First-principles data

## BaCaO₆TiZr (F4̄3m), cell parameters taken from SrCaTiZrO₆
r2SCAN results
electron effective mass: 0.62 m_e

## SSeSn (Cc), +1.6% uniaxial deformation along [010], cell otherwise fixed
PBEsol results
electron effective mass: 0.23 m_e

## Al₅GaP₆ (Cm), (100) biaxial strain, ε = +1%
LDA results
electron effective mass: 0.34 m_e

## huntite-type B₄O₁₂Sc₃Y
PBEsol results
remark: doubtful
electron effective mass: 5.55 m_e

## MoS2, sheet, -1.5% uniaxial strain along a shortest lattice vector
r2SCAN results
electron effective mass: 0.44 m_e

## Cl₂InSe₂Y, ultrathin sheet
GLLB-SC results
electron effective mass: 0.61 m_e

## Ca₄OPSb (I4mm), (001) biaxial strain, ε = +1.6%
PBE results
electron effective mass: 0.28 m_e

## HfO₈Ti₂Zr (Pm), applied [100]–[010] shear of +1.5%
PBE results
remark: doubtful: the differences between the cells may be largely numerical noise or rounding
electron effective mass: 1.69 m_e